Within MACE-MPA-0 (machine-learned potential), Ge2ZrTiO6 in Pmm2 is found to have an atomic volume of 13.8 Å³ per atom. Within DFT (PBE), BAs in Fm-3m is found to have a ρ_calc of 5.791 g/cm^3, a mean nearest-neighbor separation of 2.308 Å, a unit cell dimension a of 4.616 Å and a shortest B–X distance (X any atom) of 2.308 Å. In the lab, BAs (zincblende, F-43m) shows a density of 5.22 g/cm³ (300 K).